Si₂₂C₂₂O₃₃H₆₆ supercell representing low-k OSG (SiCOH) with one terminal methyl per Si, one triplet O2 molecule, diffusion bottleneck in a single cell, its center 1.83 Å from the closest atom of the guest-free glass, closest contact d(O–H) = 2.51 Å
functional: r2SCAN+rVV10
remark: not checked against measurements; the glass is a bond-switching model; the search can miss sites where the gas takes an electron or reacts; the top is approximate, as no saddle converged
barrier to permeation (highest point of the easiest path through the glass, relative to the free gas): -0.01 eV
barrier to diffusion (highest point of the easiest path through the glass, relative to the lowest site): 0.23 eV
zero-point correction to the barrier to permeation: 0.02 eV

isolated neutral Li–As atom pair, state: lowest found, energy reference: free atoms
functional: scalar-relativistic r2SCAN
remark: not checked against measurements
interaction energy (0.1 Å apart): 6988.0 eV
interaction energy (0.125 Å apart): 4862.0 eV
interaction energy (0.15 Å apart): 3528.8 eV
interaction energy (0.2 Å apart): 2009.2 eV
interaction energy (0.25 Å apart): 1239.5 eV
interaction energy (0.3 Å apart): 819.3 eV

hydroxyl-covered α-Al₂O₃(0001) surface bearing 15.3 bridging OH groups nm⁻², reaction O-H* + ZrCp(NMe2)3 → O-Zr(C5H5)(NMe2)2* + HNMe2 (first ligand exchange), surface supercell of 1.37 nm²
functional: r2SCAN+rVV10
H-N distance at the transition state (a bond that the reaction forms): 1.30 Å
Zr-O distance at the transition state (a bond that the reaction forms): 2.32 Å
O-H distance at the transition state (a bond that the reaction breaks): 1.24 Å
Zr-N distance at the transition state (a bond that the reaction breaks): 2.32 Å
lower bound on the transition state's imaginary frequency: 1139 cm-1

silanol-terminated alpha-quartz SiO₂ (0001) surface, 9.7 OH nm⁻², all geminal, etch step (*O)SiF3 + H2O(g) → *OH + SiF3(OH)(g) (H2O breaking the last Si-O back bond; once the site has reacted with 1 HF), cell area 1.44 nm²
functional: ωB97M-V//r2SCAN+rVV10
remark: not checked against measurements
adsorption energy before reaction (negative if bound): -0.39 eV
reaction energy (from the separated reactants to the separated products): 0.21 eV
reaction energy (from the separated reactants to the separated products, at the best site found): 0.17 eV
reaction energy (from the separated reactants to the adsorbed products, before desorption): -0.32 eV
desorption energy of the gaseous product: 0.53 eV